Task: estimate the LAK result for interstitial B in a stack of monoclinic HfO2(001) between Ti3AlC(001) electrodes (in the electrode's outer plane at interface 1, 7.5×10¹³ per cm²) (remark: one site in one model).
Answer: Bader effective charge of the B atom (negative = electrons gained) -2.83 e

Q: What does r2SCAN give for B incorporated on the Si sublattice in ordered Ge0.25Si0.75 (P-4m2, tetragonal) (an ordered alloy, on the 1c site with 4 Si neighbours at a mean 2.36 Å) (remark: may be far off, from a poor partition)?
A: The Bader charge of the B atom in charge state -1 is -1.39 e.

Task: estimate the r2SCAN result for B on N's site in GaAl7N8 (Cm) (an ordered alloy, on the 4b site with 3 Al + 1 Ga neighbours at a mean 1.90 Å) (remark: this charge state isn't settled).
Answer: Bader charge of the B atom in charge state +4 2.18 e, Bader charge of the B atom in charge state +1 -1.52 e, Bader charge of the B atom in charge state 0 -1.93 e, Bader charge of the B atom in charge state -1 -2.41 e and Bader charge of the B atom in charge state -2 -2.88 e

Task: estimate the r2SCAN+rVV10 result for B incorporated on the Te sublattice in ZnTe (remark: this charge state isn't settled).
Answer: Bader charge of the B atom in charge state -1 -0.57 e